Calculated properties

Q: What does r²SCAN+rVV10 give for Hf₀.₅Zr₀.₅O₂ in the polar orthorhombic Pca2_1 structure with Sr replacing 3.12% of the cations and O vacancies on 1.56% (compensating) and 1.56% (uncompensated) of the O sites (no applied stress, random alloy modelled by one Zr₁₆Hf₁₅SrO₆₂ SQS, single-domain, axis convention: 1 the longest axis, 3 parallel to P on the fluorite-referenced branch) (remark: not checked against measurements)?
A: The elastic stiffness C44 is 85 GPa, the elastic stiffness C55 is 81 GPa and the elastic stiffness C66 is 118 GPa.

Q: What does r2SCAN meta-GGA give for a Ga atom (bonded to 4 O; 3.31 Å from the defect) at an O vacancy holding two H (charge 0; as two H on metals; the missing O was bonded to 3 Ga; nearest metals Ga at 1.7 Å, Ga at 1.9 Å, Ga at 2.3 Å, Ga at 3.3 Å and Ga at 3.4 Å) in amorphous Ga-Zn oxide (Ga:Zn = 5:1) (remark: not checked against measurements; a learned potential made the glass; with the core hole its sign may differ)?
A: The ΔE_B(Ga 1s, initial state) with respect to the pristine-film Ga average is 0.34 eV and the initial-state Ga 1s core-level binding energy shift relative to the same atom in the defect-free structure is -0.05 eV.

Task: estimate the r²SCAN with a full core hole result for an O atom (neighbours In at 2.07 Å (which has 6 O), In at 2.16 Å (6 O), In at 2.19 Å (6 O), In at 2.28 Å (7 O)) in a-In₂O₃ (defect-free quenched configuration #6, spectral broadening 1 eV, measured ZnO peak used as the energy calibration standard) (remark: such values missed their lab check; a learned potential made the glass).
Answer: photon energy at which the O K-edge absorption cross section first reaches 0.25 Mb 532.04 eV, O K-edge XAS centroid (528–548 eV) 538.28 eV, location of the 1st of 2 maxima in the O K-edge absorption cross-section 533.8 eV and energy of the 2nd of 2 maxima in the oxygen K-edge X-ray absorption spectrum 539.1 eV

Task: estimate the r²SCAN+rVV10 result for O₂/fluorinated hexagonal La₂O₃(0001), 15.0 nm⁻² F (non-dissociative adsorption, θ = 0.83 nm⁻²) (remark: not checked against measurements; one of several forms of this termination; the surface is metastable, as it has a lower form).
Answer: adsorption energy, defined as E(adsorbate/surface) − E(surface) − E(free adsorbate) -0.19 eV